First-principles data

DFT-PBEsol predicts that CoNi3 (space group I4/mmm) has a volume of 10.4 Å³/atom.

MACE-MPA-0 (machine-learned potential) gives IrInO4 (space group P21/c) a volume of 12.2 Å³/atom.

rVV10 gives NbTi2Mo2S10 (space group Cm) a volume of 19.1 Å³/atom.

DFT-r2SCAN gives CaRu2Ga5 (space group C2/m) a volume of 17.4 Å³/atom.